Computed values

| Formula | Symmetry | System | Theory | Result |
|---|---|---|---|---|
| ordered Ba0.8Sr0.2SnO3 | P4/mmm | (102)-oriented surface, top layer SrO, then SnO2 | r2SCAN | work function φ 4.72 eV |
| Mo(S0.6335Te0.3665)2 | P6_3/mmc | disordered solid solution | r2SCAN+rVV10 | E_form -0.71 eV per atom |